gas-phase oxidative-addition pathway from IrCl(CO)₂ + CH₃CH₂I to Ir(C₂H₅)ClI(CO)₂ by ωB97X-D3(BJ) -> carbon–iodine distance across the broken bond in the product 3.55 Å, MBO of the broken C–I bond in the product 0.04, Ir-C distance in the product (new bond) 2.08 Å, Mayer bond order (MBO) of the newly formed Ir–C bond in the product 0.93, Ir-I distance in the product (new bond) 2.61 Å, Mayer bond order (MBO) of the newly formed Ir–I bond in the product 0.81